Calculated properties

formula	case	method	remark	result
a-InGaZnO4 cooled at a rate of 3 × 10¹² K/s	O atom (bonded to 2 Ga and 1 Zn; 2.33 Å from the defect) at an O vacancy holding one H (charge +1; as H on metal; the missing O was bonded to 2 Ga and 1 Zn; nearest metals Ga at 1.8 Å, Ga at 2.0 Å, Zn at 2.7 Å, Zn at 2.9 Å and Zn at 3.2 Å)	r2SCAN meta-GGA	not checked against measurements; a learned potential made the glass; without the cell's charged background, about 0.2 eV higher per unit of positive charge; with the core hole its sign may differ	initial-state O 1s binding energy relative to the average for oxygen in the defect-free film 0.41 eV; defect-induced initial-state shift in the O 1s binding energy of the same atom -0.03 eV
alpha-quartz SiO2	nearest-neighbor Ge(Si)–K(i) pair, charge +1, atom: Ge with 4 O at 1.72 to 1.76 Å, part of the defect	r2SCAN meta-GGA	-	net Bader charge on Ge in the ground state 2.56 e